First-principles data

Task: estimate the r2SCAN result for Sr3O2 (space group Fddd, no. 70).
Answer: density 4.26 g/cm³, energy above competing phases 155 meV/atom, cohesive energy 4.44 eV/atom and states at Fermi level 0.11 per eV per atom

Task: estimate the r2SCAN result for Fe5Si2S (space group P4/nmm, no. 129).
Answer: magnetic moment 0.00 μB per atom

Task: estimate the r2SCAN result for Mn22RuB6 (space group Cm, no. 8).
Answer: largest atomic moment 3.62 μB, magnetisation 0.29 T and size of the spin polarisation at Fermi level 50 %

Task: estimate the PBEsol+DMFT at 600 K with a fixed double counting result for NbV2C (space group Cmcm, no. 63).
Answer: magnetic ions' share of the states at the poorer edge of the gap by DMFT, taken as 0 if there is no gap or a wide band sets it 0.00 %

Task: estimate the r2SCAN result for Al2SiO5 (space group Imm2, no. 44).
Answer: density 3.09 g/cm³, energy above competing phases 40 meV/atom and cohesive energy 6.42 eV/atom
In the lab, Al2SiO5 (phase not stated) shows a density of 3.145 g/cm³.

Q: What does r2SCAN give for Co4Pd12S7 (space group I-43m)?
A: The density is 8.30 g/cm³, the energy above competing phases is 55 meV/atom, the cohesive energy is 4.13 eV/atom and the states at Fermi level is 0.35 per eV per atom.

Task: estimate the r2SCAN+rVV10 result for LaY2P3 (space group Immm, no. 71).
Answer: density 4.65 g/cm³, energy above competing phases 27 meV/atom, cohesive energy 5.76 eV/atom and states at Fermi level 0.06 per eV per atom

Task: estimate the a test of r2SCAN+U's magnetic order (no splitting calculated) result for Mn2V2O7 (space group Fdd2, no. 43) (remark: not an altermagnet, but too close in energy to one to be ranked).
Answer: mean altermagnetic splitting in HSE06 0.000 eV

Task: estimate the r2SCAN+rVV10 result for RhVS4 (space group P21/c).
Answer: largest atomic moment 1.42 μB, magnetisation 0.00 T, size of the spin polarisation at Fermi level 0.00 % and lead of parallel spins over the best other order -27 meV per magnetic atom

Task: estimate the r2SCAN result for MnV11N6H2 (space group Pm, no. 6).
Answer: shear modulus 147 GPa and Young's modulus 371 GPa

Q: What does HSE06 give for C2SO4F4 (space group P21/c)?
A: The calculated least direct gap is 8.50 eV.

Task: estimate the r2SCAN+rVV10 result for YMg2O2(PO4) (space group P-1, no. 2).
Answer: density 3.70 g/cm³, energy above competing phases 75 meV/atom and cohesive energy 6.01 eV/atom

Task: estimate the r2SCAN result for Cr3Ni3C (space group Fd-3m, no. 227).
Answer: largest atomic moment 2.16 μB, magnetisation 0.00 T, size of the spin polarisation at Fermi level 0.00 % and lead of parallel spins over the best other order -85 meV per magnetic atom

Task: estimate the r2SCAN result for Fe6Zn (space group Fmmm, no. 69).
Answer: volume 12.0 Å³ per atom

Q: What does r2SCAN give for Mn2FeCo (space group C2/m, no. 12)?
A: The largest atomic moment is 3.37 μB, the magnetisation is 0.00 T, the size of the spin polarisation at Fermi level is 0.00 % and the lead of parallel spins over the best other order is -127 meV per magnetic atom.

Task: estimate the r2SCAN result for Al3VO7 (space group C2, no. 5).
Answer: shear modulus 105 GPa and Young's modulus 260 GPa

Task: estimate the r2SCAN result for the (100) face of Mo2Fe3Si (space group P4332, no. 212).
Answer: surface energy 2.91 J/m²

Q: What does r2SCAN give for La4O5 (space group P-3m1, no. 164)?
A: The largest atomic moment is 0.29 μB, the magnetisation is 0.02 T and the size of the spin polarisation at Fermi level is 0.00 %.

Q: What does r2SCAN+rVV10 give for AlHTe (space group P3m1, no. 156)?
A: The volume is 20.7 Å³ per atom.

Task: estimate the r2SCAN result for Pt3AlO2 (space group R-3m, no. 166).
Answer: cohesive energy 5.79 eV/atom and states at Fermi level 0.549 per eV per atom

Task: estimate the PBEsol+DMFT at 600 K with a fixed double counting, paramagnetic result for Fe2Pd4SeS3 (space group Cm, no. 8) (double counting: fixed, bands: pbesol, kelvin: 600).
Answer: paramagnet's gap by DMFT 0.0 eV, mass enhancement by DMFT 1.72, electronic heat capacity coefficient γ by DMFT, per formula unit 17.8 mJ/(mol K²), paramagnet's largest lasting local moment along one axis by DMFT 0.77 μB and largest instantaneous local moment along one axis by DMFT 2.00 μB

Task: estimate the derived from the RPA on the volume (on r2SCAN's orbitals) result for SrMg2O3 (space group Immm, no. 71).
Answer: density by the RPA 4.19 g/cm³

Q: What does PBEsol give for Re2MnB (space group Cmcm, no. 63)?
A: The magnetic moment is 0.00 μB per atom.

Task: estimate the r2SCAN+rVV10 result for Sc3Se5 (space group P2, no. 3) (non-spin-polarized).
Answer: density 4.54 g/cm³ and cohesive energy 5.07 eV/atom

Task: estimate the r2SCAN result for Li3SrCuS3 (space group R3m, no. 160).
Answer: volume 17.8 Å³ per atom

Q: What does r2SCAN+U+rVV10 give for TiMoF8 (space group P-3, no. 147)?
A: The formation energy is -3.12 eV per atom.

Q: What does r2SCAN give for YCu (space group Cmcm, no. 63)?
A: The density is 5.88 g/cm³, the energy above competing phases is 11 meV/atom, the cohesive energy is 4.24 eV/atom and the states at Fermi level is 0.83 per eV per atom.

Q: What does r2SCAN give for ScCo4Be8 (space group I4/mmm, no. 139)?
A: The shear modulus is 114 GPa and the Young's modulus is 269 GPa.

Task: estimate the r2SCAN+U result for TlCu3O6 (space group Cmmm, no. 65).
Answer: magnetic moment 0.00 μB per atom

Q: What does r2SCAN give for MgAl2ZrN4 (space group R-3m, no. 166)?
A: The calculated band gap is 2.05 eV.

Q: What does r2SCAN give for TlPd2TiO5 (space group Cmmm, no. 65)?
A: The volume is 12.8 Å³ per atom.

Task: estimate the r2SCAN+rVV10 result for Mg2SnMoSe6 (space group P-1).
Answer: magnetic moment 0.00 μB per atom